Formula  Symmetry  Case  measured  Theory  Remark  Effective mass of electrons [m0]
Pb₃HfTi₂O₉  Pm  -  -  DFT (LDA)  doubtful  0.95
Sr₂CPNIBr  Pm  at the lattice parameters of Ba₂CPNIBr  -  vdW-DF-C09  -  0.54
ordered Cd₀.₅Zn₀.₅S₀.₅Se₀.₅  R3m  +3.38% shear, axes [11̄00] and [0001]  -  DFT-r2SCAN  -  0.14
21H-SiC  P3m1  +2% biaxial strain in the (0001) plane  unstrained SiC (α, wurtzite, P63mc): electron mass 0.6 m_e  DFT-PBEsol  -  0.45
BeMg₂Zn₂SeTe₄  Cm  -  -  optPBE-vdW  -  0.19
ordered Hf₀.₅Zr₀.₅S₂  P3̄m1  -  -  r2SCAN+D3(BJ)  -  0.79
MgBi₂O₄  C2/m  at 1.5 GPa  -  DFT-HSE06  -  0.64
C₄H₈N₁₀O₈  P1̄  at 3 GPa  -  HSEsol  doubtful  3.74
Mg₆SnO₈  Fm3̄m  biaxially strained by +1.5% in the (001) plane, cell otherwise fixed  -  DFT-PBEsol  -  0.33
Mg₂LuTaO₆  R3  -  -  DFT-PBEsol  -  1.96
MgK₂SnS₄  P4̄2m  at the lattice parameters of MgAg₂SnS₄  -  DFT-HSE06  -  0.35
CsNa₂Bi  Fm3̄m  at the lattice parameters of CsNa₂Sb  -  DFT (LDA)  -  0.03
Ce₂HfO₆  P3̄m1  -1% axial strain in the [0001] direction  -  LAK  doubtful  4.69
carbon monoxide  Pnma  at 1 GPa  -  r2SCAN+D3(BJ)  -  1.17
C₅H₄N₂S₂  P2₁/m  -  -  rVV10  -  1.15
Bi₂TeO₆  Cmce  at 9 GPa  -  r2SCAN+rVV10  -  0.50
C₃H₃IN₂O₃  P2₁/m  -  -  HSE06+D3(BJ)  doubtful  6.10
CBr4N2S3  Pna21  at 1 GPa  -  rVV10  doubtful: two programs disagree under rVV10  4.93
MgCu₂SiSSe₃  Cm  -  -  DFT-PBEsol  -  0.14
ZnAl4As4S  R3m  -3.6% biaxial strain in the (0001) plane  -  DFT-HSE06  -  0.32
α-cristobalite SiO2  P41212  +1.5% shear strain between [001] and [110]  SiO2 (amorphous): electron mass 0.5 m_e (film, tunnelling effective mass, thermally grown thin oxide, Fowler-Nordheim tunnelling)  rSCAN  -  0.53
LiLa₂NbO₆  P2₁/c  -  -  DFT-HSE06  doubtful  2.16
Pb4CdS2Se3  R-3m  -  -  DFT-HSE06  -  0.16
ordered Fr₂KI₀.₅Cl₂.₅  P3̄m1  -  -  DFT-HSE06  -  0.41
Mg₂ZrPbO₆  R3  +1% biaxial strain parallel to (0001)  -  DFT-PBEsol  -  0.50
Li₂HfBr₆  P3̄1m  -  -  vdW-DF  doubtful  2.99
ordered SrZr₀.₅Ti₀.₅O₃  Fm3̄m  -  -  DFT-r2SCAN  -  0.64
ordered MgSnTe₀.₇₅S₀.₂₅Se  P1  -  -  GLLB-SC  -  0.33
ordered Al₁.₅Ga₀.₅Se₃  Cm  +3% biaxial strain parallel to (001)  -  DFT-HSE06  doubtful  0.28
C₁₈H₁₂N₄  P1̄  at 1.5 GPa  -  SCC-DFTB+LJ (tight binding)  -  2.79
Cs2KMoBr6  Fm-3m  -  -  r2SCAN+rVV10  doubtful  1.64
selenium  C222₁  -3% axial strain in the [010] direction  -  TASK  doubtful  0.79